DFT results

tetragonal HfNbC (hafnium niobium carbide) (space group P4/nmm, No. 129) was studied in r2SCAN, where its net spin moment equals 0.0 μB/atom.
triclinic Ca4HfN4 (calcium hafnium nitride) (space group P-1, No. 2) was studied in r2SCAN+rVV10, where its calculated bandgap energy equals 1.6 eV.
Within r2SCAN, the (221) facet of tetragonal Zr3Ge2 (zirconium germanide) (space group P4/mbm, No. 127) is found to have a workfunction of 3.9 eV.
Within r2SCAN, tetragonal Mn3Co4Si (manganese cobalt silicide) (space group I4/mmm, No. 139) is found to have a volumetric mass density of 7.96 g/cm^3, a decomposition energy (negative if stable) of 40 meV atom⁻¹, an energy of cohesion of 4.46 eV/atom and a density of states at the Fermi level of 0.54 per eV per atom.
Within the study of a defect (r2SCAN, along one configuration coordinate), Ga on Sn's site in SnS2 (space group Fd-3m) is found to have a total Huang-Rhys (HR) factor of the defect centre of 24.5 and a room-temperature linewidth of the acceptor emission band of 0.45 eV.
Within r2SCAN, triclinic Pt3Cr(SO4)4 (space group P-1, No. 2) is found to have a volume per atom of 15 Å³/atom.
trigonal TlPt2S3 (thallium platinum sulfide) (space group P-3m1, No. 164) was studied in r2SCAN+rVV10, where its ΔEf equals -0.5 eV/atom.
Within HSE06, TiTaSbO6 (space group Cc) is found to have a calculated min. direct gap of 3.77 eV and a calculated fundamental gap including spin–orbit effects of 3.72 eV.
orthorhombic ordered Mg0.5Zn0.5S (space group Pna2_1, No. 33) was studied in r2SCAN+rVV10, where its volume per atom equals 21 Å³/atom.
Within r2SCAN+rVV10, the (310) facet of cubic Hf3Se4 (hafnium selenide) (space group I4_132, No. 214) is found to have a surface energy per unit area of 0.5 J m⁻².
Within r2SCAN, the (011) facet of orthorhombic intermetallic NbNiAl (space group Amm2, No. 38) is found to have a surface energy per unit area of 2.4 J m⁻².
Within r2SCAN+rVV10, cubic ordered Mg0.75Hg0.25Te (space group P-43m, No. 215) is found to have a net spin moment of 0.0 μB/atom.
tetragonal Cu3PSe4 (space group I-42m, No. 121) was studied in r2SCAN, where its net spin moment equals 0.0 μB/atom.
orthorhombic Y2NiS (yttrium nickel sulfide) (space group Cmcm, No. 63) was studied in r2SCAN, where its volume per atom equals 21 Å³/atom.
trigonal CdZrBr6 (cadmium zirconium bromide) (space group P-31c, No. 163) was studied in r2SCAN+rVV10, where its ΔEf equals -1.4 eV/atom.
Within r2SCAN+rVV10, monoclinic Hf2S3 (hafnium sulfide) (space group C2/m, No. 12) is found to have a net spin moment of 0.0 μB/atom.